{"compound": "In2GaAs3(100) slab", "space_group": "No. 36", "system": "film thickness 8.2 Å", "method": "rMS-RPBEl", "theoretical bandgap energy [eV]": 1.32}
{"compound": "Cs2Te3(100) slab", "space_group": "No. 71", "system": "film thickness 4.4 Å", "method": "DFT (PBEsol)", "theoretical bandgap energy [eV]": 0.90}
{"compound": "MgCd2STe2", "space_group": "No. 71", "method": "SCAN", "theoretical bandgap energy [eV]": 0.00}
{"compound": "Ti2Pd2GaBi(110) slab", "space_group": "No. 122", "system": "film thickness 8.6 Å", "method": "HSE06 hybrid DFT", "theoretical bandgap energy [eV]": 0.35}